DFT results

DFT (LDA) run on Al3Co3Cu in R3m, #160, +3% axial strain in the [0001] direction finished: DOS within ~0.2 eV of EF = 0.782 states/eV per atom, spin polarisation near the Fermi level = -36.17 %, largest local spin magnetic moment μ_spin = 1.566 μB
PBEsol+SOC run on AgCu4Ir in P3m1, #156 finished: DOS within ~0.2 eV of EF = 0.480 states/eV per atom
DFT (r2SCAN) run on AlNTi2 in P6_3/mmc, #194 finished: DOS within ~0.2 eV of EF = 0.445 states/eV per atom
LAK run on CaCu in Pm-3m finished: DOS within ~0.2 eV of EF = 0.741 states/eV per atom, avg. Fermi velocity vF = 6.346 10⁵ m/s